Formula  System  Method  Remark  Molecular adsorption energy (negative if bound) [eV]
methylated amorphous SiO2 with 2.8 Si-CH3/nm² and 1.4 OH/nm² (model of SiOCH)  bis(ethylcyclopentadienyl)ruthenium adsorbed, A = 1.45 nm² per cell  HSE06-D3(BJ)//r2SCAN+rVV10  not checked against measurements; one patch of a glass that a learned potential made; the slab may have a lower form  -0.97